Calculated properties

Compound	Space group	System	Functional	Remark	Result
zincblende AlAs	-	nickel dopant on an aluminum site, most stable configuration of each charge state	r2SCAN meta-GGA	not checked against measurements	(0/-1) thermodynamic transition level above the valence band edge 0.67 eV; ∂(ε(0/-1) − E_VBM)/∂P 11 meV/GPa; pressure derivative of the (0/-1) level depth below the conduction-band minimum -31 meV/GPa
c-In2O3	-	zinc dopant on an indium site next to a tin dopant on an indium site, charge +1, spin 1/2, on the In site with 6 O at a mean 2.19 Å and the In site with 6 O at a mean 2.19 Å, about C1 symmetry, nucleus: Sn with 6 O at 2.06 to 2.14 Å, part of the defect, 5.67 Å from the atom with the most spin	DD-PBE0 on HSE06 geometries	a lower, rearranged state exists	atomic spin population (Voronoi partitioning) 0.000 electrons
alpha-GaN	-	gallium vacancy next to a calcium dopant on a gallium site, net spin moment: 1 μB for charge -1, 2 μB for charge -2, metastable defect configuration for charge -2	HISS + one-dimensional multiphonon theory with HSE06 coupling	one charge is never the lowest (negative U); the pair isn't bound at some charges; such values missed their lab check badly, and real capture can be far faster	electron capture cross section by direct multiphonon emission at room temperature for the defect in charge state -1 1.2e-16 cm²
subsurface O_i beneath Al/Co-terminated CoAl(110)	-	least strongly bound atom of the O adlayer (4.4 nm⁻², 3 per cell), lowest-energy site at a depth of 2.15 to 4.3 Å, other adatoms remaining on the surface	rev-vdW-DF2	this method missed its lab check on pure metals; magnetic, but relaxed without spin	energy referenced to oxygen adsorbed on the surface 2.97 eV
OH-terminated β-Ga2O3(010) with 5.8 terminal and 5.8 bridging hydroxyls per nm²	-	C atom (in C4H13N2OSn; bonded to 3 H and N; one of 4 alike) of the adsorbed product of the step O-Sn(NMe2)3* + H2O → O-Sn(NMe2)2(OH)* + HNMe2 (earlier: Sn(NMe2)4 binds at O-H and loses NMe2 as HNMe2), adsorption density 0.73 nm⁻²	r2SCAN ΔSCF on r2SCAN+rVV10 geometries	not checked against measurements; the product may have lower forms	C 1s XPS peak shift in binding energy, referenced to the C site bonded to 3 H and N in the gas-phase TDMASn precursor -0.13 eV; initial-state shift ΔE_init(C 1s) relative to C bonded to 3 H and N in a free Sn(NMe2)4 molecule 0.60 eV; final-state (screening) part of the C 1s shift relative to C bonded to 3 H and N in gaseous Sn(NMe2)4 -0.73 eV
α-Al2O3	-	zinc dopant on an aluminum site next to a carbon dopant on an aluminum site, charge +3, spin 3/2, about C3 symmetry, nucleus: C with 3 O at 1.29 Å, part of the defect, 2.86 Å from the atom with the most spin	DD-PBE0 on HSE06 geometries	a state with opposed spins is lower; the ground state is unsure	isotropic HFCC for ¹³C 0.13 MHz; b(¹³C) (where A∥ = a + 2b) 0.30 MHz; atomic spin population (Voronoi partitioning) 0.002 electrons
a-Si2N2O slab carrying 1.7 NH2, 3.4 OH and 3.4 NH per nm² of surface	-	etch step (*NH)(*O)Si(OH)2 + H2O(g) → (*O)Si(OH)3 + *NH2 (H2O breaking the Si-N back bond, with a neighbouring group of the surface as the proton's relay; once the site has reacted with 1 H2O), Si site with initial Si-O bond lengths of 1.62, 1.63 and 1.66 Å and Si-N of 1.71 Å, cleavage of the 1.71 Å bond, 1.18 nm² surface cell	r2SCAN+rVV10	one patch of a glass that a learned potential made; one site of one small amorphous model; the surface is metastable, as it has a lower form	slab HOMO energy vs. vacuum before the reaction step -5.32 eV; vacuum-aligned LUMO level of the starting slab -0.92 eV
HfO2(-111) (monoclinic, hydroxylated, 2.3 terminal OH nm⁻² + 2.3 bridging OH nm⁻²)	-	Cl atom (bonded to Hf of the surface) of intact adsorbed SOCl2, adsorption density 0.76 nm⁻²	r2SCAN ΔSCF on r2SCAN+rVV10 geometries	not checked against measurements; partly dissociated, with a bond stretched by over 18%; at best metastable, as a reacted form is lower	Cl 2p3/2 core-electron binding energy shift (ΔCEBE) relative to Cl bound to S in an isolated SOCl2 molecule -3.27 eV; initial-state component of the Cl 2p3/2 binding energy shift with respect to Cl bound to S in gaseous SOCl2 -1.83 eV; electronic relaxation part of the chlorine 2p3/2 XPS shift, referenced to Cl attached to S in SOCl2 vapour -1.44 eV
α-cristobalite SiO2(101) with 4.9 single silanols per nm²	-	C atom (in C8H23OSb2Si2; bonded to 2 H, O and C) of the adsorbed product of the step O-Sb(OEt)2* + Sb(SiMe3)3 → O-Sb(OEt)(Sb(SiMe3)2)* + SiMe3(OEt) (earlier: Sb(OEt)3 binds at O-H and loses OEt as EtOH), coverage 0.61 per nm²	r2SCAN on r2SCAN+rVV10 geometries	the product may have lower forms	Bader atomic charge q(C) in the electronic ground state 0.51 e
bimolecular gas-phase exchange BBr3 + BCl3 → BBr2Cl + BBrCl2	-	-	transition-state theory with Eckart tunneling on PW6B95-D3(BJ)//ωB97X-D3(BJ)	not checked against measurements	base-10 logarithm of the limiting high-pressure rate constant k∞ in cm³ molecule⁻¹ s⁻¹ at 100 °C -23.5; base-10 logarithm of the limiting high-pressure rate constant k∞ in cm³ molecule⁻¹ s⁻¹ at 200 °C -21.6; base-10 logarithm of the limiting high-pressure rate constant k∞ in cm³ molecule⁻¹ s⁻¹ at 300 °C -20.3; base-10 logarithm of the limiting high-pressure rate constant k∞ in cm³ molecule⁻¹ s⁻¹ at 400 °C -19.4
SiH2CH3 adsorbed on the CH2CHCH2-precovered (1.7 nm⁻²), Ni/Si-terminated NiSi(111) surface	-	surface cell area 1.16 nm²	RPBE//rev-vdW-DF2	the same calculation in rev-vdW-DF2 missed its lab check on clean surfaces	ΔEf (vs. CH4(g), SiH4(g), H2(g)) -0.06 eV; shift in adsorption energy vs. the clean surface (positive if weaker) 0.09 eV
clean TiN(100)	-	C atom (in C3H7O; bonded to H, O and 2 C) of the adsorbed product of the step Ti(OiPr)4 → Ti(OiPr)3* + OiPr*, adsorption density 0.86 nm⁻²	r2SCAN on r2SCAN+rVV10 geometries	not fully relaxed in its magnetic state; the product may have lower forms	Bader atomic charge q(C) in the electronic ground state 0.67 e
polar Pca2₁ phase of ZrO2 with 6.25 cat.% Ge and 6.25 cat.% Ce	-	fully relaxed (zero stress), one Zr28Ge2Ce2O64 SQS realization, single ferroelectric domain, Voigt axes 1 ∥ long lattice vector and 3 ∥ P counted from fluorite	DFT-LDA	not checked against measurements; uncertain, as one strain is very soft	d33 piezoelectric coefficient -8.6 pm/V; d31 piezoelectric coefficient 5.0 pm/V; d32 piezoelectric coefficient -7.2 pm/V; d15 piezoelectric coefficient -3.7 pm/V; d24 piezoelectric coefficient 22.7 pm/V
a-GaZnO (Ga:Zn = 2:1)	-	O atom (bonded to 2 Ga and 2 Zn; to 2 Ga and 1 Zn without the defect; 2.57 Å from the defect) at an O vacancy (charge +2; the missing O was bonded to 2 Ga and 1 Zn; nearest metals Ga at 2.0 Å, Ga at 2.3 Å, Zn at 2.5 Å, Ga at 3.1 Å and Ga at 3.4 Å)	r2SCAN meta-GGA	not checked against measurements; a learned potential made the glass; includes a lasting rearrangement of the glass; without the cell's charged background, about 0.2 eV higher per unit of positive charge; with the core hole its sign may differ	initial-state ΔBE(O 1s) vs. the O mean in the defect-free film 0.86 eV; initial-state contribution to the O 1s binding energy shift, referenced to the same atom with no defect present 0.44 eV
interstitial C near the interface of SiO2 on 4H-SiC(1-100)	-	6.2 Å into the 4H-SiC from interface 2, bonded to 1 C + 2 Si at charge +2, bonded to 4 Si at charge -2	r2SCAN meta-GGA	one site in one model; the defect moves or rebonds away from this site; its depth differs with its charge; the same calculation in HSE06 missed its lab check	(-1/-2) charge transition level above the VBM of 4H-SiC 2.51 eV
dangling bond on an N atom bonded to two Si, near Si3N4/polar-GaN interfaces	-	GaN(000-1)/a-Si3N4, N face, interface 2, distance 1.8 Å into a-Si3N4	r2SCAN meta-GGA	one site in one model; shallow levels aren't counted	thermodynamically stable charge state for EF at the GaN valence band maximum 0.00 e; lowest-energy charge state with the Fermi level at the GaN CBM -1 e
hydrogen-passivated germanium (110) surface outside the reaction site	-	reaction PH2* + H* → PH* + H2(g) (elimination from an adsorbed fragment; the group's H leaves with the other site's H) at two bonded surface atoms (Ge-PH2 and Ge-H), 1.36 nm² surface cell	transition-state theory on rev-vdW-DF2//r2SCAN+rVV10	not checked against measurements	log10 k (k in s⁻¹) at 300 °C -0.8; log10 k (k in s⁻¹) at 400 °C 1.4; log10 k (k in s⁻¹) at 500 °C 3.1
zinc-blende GaAs	F-43m	Ga on As's site next to Si on As's site, charge +1, spin 1, about Cs symmetry, nucleus: Ga with 3 Ga at 2.55 to 2.59 Å, part of the defect and with the most spin	HSE06 hybrid DFT	the ground state is unsure; the isotropic part lacks core polarization	smallest-magnitude principal value of the ⁶⁹Ga hyperfine tensor -101 MHz; intermediate-magnitude principal value of the ⁶⁹Ga hyperfine tensor -114 MHz; largest-magnitude principal value of the ⁶⁹Ga hyperfine tensor -232 MHz
one Cl atom on free-standing monolayer h-BN with a single B vacancy whose 3 rim atoms are replaced by O	-	in its as-landed position	RPBE-D3(0) on r2SCAN+rVV10 geometries	-	total spin magnetic moment 1 Bohr magnetons
amorphous ZrF4	-	ligand transfer F* + SiCl2(CH3)2 → Cl* + SiFCl(CH3)2, which hands Cl to a top Zr atom (originally bonded to 6 F), 1.39 nm² cell	transition-state theory on r2SCAN+rVV10	this method missed its lab check on barriers; one site of one small amorphous model	log10 of the rate per empty site in s⁻¹ for gas-phase reactant at 1 Torr crossing the barrier at 150 °C -1.9; log10 of the rate per empty site in s⁻¹ for gas-phase reactant at 1 Torr crossing the barrier at 250 °C -1.5; log10 of the rate per empty site in s⁻¹ for gas-phase reactant at 1 Torr crossing the barrier at 350 °C -1.2; log10 of the rate constant (s⁻¹) from the adsorbed state at 150 °C 4.0; log10 of the rate constant (s⁻¹) from the adsorbed state at 250 °C 5.6; log10 of the rate constant (s⁻¹) from the adsorbed state at 350 °C 6.7
the gas-phase protolysis TaH2(CH3O)3 + H2 → TaH3(CH3O)2 + CH3OH	-	-	r2SCAN-D4//ωB97X-D3(BJ)	the same calculation in ωB97M-V missed its lab check on activation energies; the saddle lies below the separated products	enthalpic barrier at 298 K from infinitely separated reactants along the singlet reaction path 107.0 kJ/mol
a-InGaO (In:Ga = 1:5)	-	O atom (neighbours Ga at 1.87 Å (which has 4 O), Ga at 1.93 Å (4 O), Ga at 2.01 Å (4 O); 1.69 Å from the defect) at an O vacancy (charge +2; the missing O was bonded to 3 Ga; nearest metals Ga at 1.7 Å, Ga at 2.1 Å, Ga at 2.2 Å, Ga at 2.4 Å and Ga at 3.2 Å)	r2SCAN with a full core hole	such values missed their lab check; a learned potential made the glass	O K-edge XANES onset shift (same atom, with defect minus without) 0.15 eV; O K-edge XAS centroid shift vs. the same atom in the defect-free structure -0.73 eV
aqueous conversion of [Mn(C3H2O4)2(H2O)2]²⁻ (octahedral, sextet, ligand bound by 4 carboxyl O) to [Mn(C3H2O4)2(H2O)]²⁻ (trigonal bipyramidal, sextet, ligand bound by 4 carboxyl O)	-	balanced by liquid water; ligand, in any protonation state: malonate	r2SCAN-D4/SMD//B3LYP-D4 with no outer waters	not checked against measurements	standard Gibbs free energy change at 25 °C 3.4 kJ/mol
aqueous-phase reaction InCl2(H2O)-NHIn(OH)2(H2O) + H2O2 breaking the In-N bond but not the O-O bond of H2O2 (cluster model of InN)	-	1 M etchant, 3 more waters treated explicitly, bond from the metal to the incoming group forms first	r2SCAN-D4/SMD//B3LYP-D4	this method missed its lab check; the metal has fewer neighbors than in many solids, so may react far more easily than its film; the metal may hold too few waters; ωB97M-V's barriers on metals are below measured ones; forms with a further bridge, which can be much lower, were left out	Gibbs free energy barrier at 25 °C (largest rise from the reactants or any preceding minimum) 59.0 kJ/mol; base-10 logarithm of the per-bond Eyring rate in s⁻¹ at 25 °C and an etchant concentration of 1 mol L⁻¹ 2.5